- monoclinic Sn3Ge4 (tin germanide) (space group Cm, no. 8), neutral antisite Ge on the Sn sublattice (site 1 of 6), supercell size: 42 atoms: r²SCAN computed gap between filled and empty levels 0.000 eV
- Ru2YGeSi, thin film exposing the (100) face, ≈8 Å thick, Ru → Fe substitution at the outermost Ru sites: HSE largest spin moment on one atom 2.925 μB